CF on I/Ru(0001) at an I precoverage of 5.9 atoms/nm², 1.02 nm² cell; rev-vdW-DF2; net Bader charge of the adsorbate -0.54 e; adsorption-induced work function shift Δφ 0.12 eV; maximum harmonic vibrational wavenumber of the adsorbate 1035 1/cm